DFT results

## clean Ru(0001) surface, H2 adsorbed on a full inhibitor layer of butanal (bound by butanal → C4H7O* + ½ H2; 3.8 per nm²), 1.57 nm² surface unit cell
RPBE//r2SCAN+rVV10 results
remark: r2SCAN+rVV10 missed its lab check on layers' densities and losses; includes a rearrangement of the surface; the adsorbed molecule has a nearly broken bond
non-dissociative adsorption energy (negative if bound): 0.25 eV

## bare Cu(111), tetrakis(dimethylamido)hafnium adsorbed on a full inhibitor layer of butylphosphonic acid (bound by BuPO3H2 → PC4H10O3* + ½ H2; 5.4 per nm²), less one molecule per cell,, 1.48 nm² cell
r2SCAN+rVV10 results
remark: not checked against measurements; the reference layer relaxed to a lower form
non-dissociative adsorption energy (negative if bound): -0.55 eV

## amorphous HfO2 with 6.7 OH per nm², (1-ethyl-1,4-cyclohexadiene)(ethylbenzene)ruthenium adsorbed, 1.19 nm² cell
optB88-vdW//r2SCAN+rVV10 results
remark: not checked against measurements; crowded by its periodic images; one patch of a glass that a learned potential made
non-dissociative adsorption energy (negative if bound): -1.55 eV

## NH2/NH-terminated amorphous Si3N4 (4.3 NH2/nm², 4.3 NH/nm²), MoO2Cl2 adsorbed on a full inhibitor layer of trichloro(propyl)silane (bound by Si(nPr)Cl3 + H* → SiC3H7Cl2* + HCl; 2.6 per nm²), less one molecule per cell,, 1.16 nm² surface unit cell
r2SCAN+rVV10 results
remark: not checked against measurements; one patch of a glass that a learned potential made; the slab has a lower form
non-dissociative adsorption energy (negative if bound): -0.62 eV